Calculated properties

Formula	Space group	System	Method	Remark	Result
ZnAl2Se4	I-4	Zn on Al's site, site 2b at 0 0 0.5	r2SCAN with HSE06 band edges	further charges may be stable	number of unpaired electrons (q = 0) 1; number of unpaired electrons (q = -1) 0.00
tetragonal Sr2MgWO6	-	N_O, Wyck. 4e, frac. coords 0 0 0.26, defect's lowest-energy growth limit	r2SCAN with HSE06 band edges	further charges may be stable	defect formation energy at the valence band maximum (q = +3) -1.30 eV; defect formation energy at the valence band maximum (q = +2) -0.72 eV; defect formation energy at the valence band maximum (q = +1) 0.78 eV; defect formation energy at the valence band maximum (q = 0) 2.24 eV; defect formation energy at the valence band maximum (q = -1) 3.87 eV
MnTiS4	P2/m, no. 10	(001) slab, terminated by 2 S over MnTi, from the bulk band edges	r2SCAN+rVV10	-	VBM depth below vacuum 5.91 eV
Ca4LaO(BO3)3	Cm	F on O's site, site 2a at 0.17 0 0.08	r2SCAN with HSE06 band edges	-	trap level Et − Ev (+/0) 5.14 eV; trap depth Ec − Et (+/0) 0.92 eV; trap level Et − Ev (0/−) 5.39 eV; trap depth Ec − Et (0/−) 0.67 eV
Si2Se	Cmcm, no. 63	O_Se, at the chemical potential limit most favorable to the defect	r2SCAN+rVV10 with HSE06 band edges	-	defect formation energy at the valence band maximum (q = 0) 1.51 eV
Zn2BeO3	Imm2, no. 44	Al_Zn	DD-RSH-CAM	-	trap level Et − Ev (+/0) 5.11 eV; trap depth Ec − Et (+/0) 0.06 eV
Ag2PbIrCl8	P2/m, no. 10	-	r2SCAN+rVV10	-	exfoliation energy per unit area 15.6 meV/Å²; energy per atom required to isolate a layer from the bulk 69 meV atom⁻¹; density of states D(EF) of the free-standing layer 0.58 per eV per atom; monolayer work function 6.71 eV; net magnetic moment of the monolayer 0.91 μB per formula unit
SrSiO3	P-1, no. 2	La_Sr, 2i site at (0.24, 0.25, 1.0)	r2SCAN with HSE06 band edges	further charges may be stable	number of unpaired electrons (q = +1) 0.00; number of unpaired electrons (q = 0) 1
Y3Si2O8Cl	Pnma, no. 62	(110) slab, terminated by 2 O (out of O3Cl) over OCl (out of O3Cl) and O	r2SCAN	-	energy of occupied surface states above the valence band maximum 1.19 eV; unoccupied surface-state position below the conduction band edge 0.68 eV; mean of the two principal surface stresses (tension positive) 1.4 N/m
InGaZnO4	P2/m, no. 10	Si_Ga–Zn_Ga center, alloy in an ordered configuration	r2SCAN	-	binding energy of the complex for (Si_Ga-Zn_Ga)• formed from Si_Ga• + Zn_Ga× (positive means attraction) 0.27 eV; binding energy of the complex for (Si_Ga-Zn_Ga)× formed from Si_Ga• + Zn_Ga′ (positive means attraction) 0.56 eV
ZnWO4	C2/c, no. 15	-	r2SCAN+rVV10	-	cohesive energy with SOC 5.63 eV per atom
Ag2InGaSe4	I-4	N on Se's site	HSE06	-	trap level Et − Ev (0/−) 0.19 eV; trap depth Ec − Et (0/−) 1.00 eV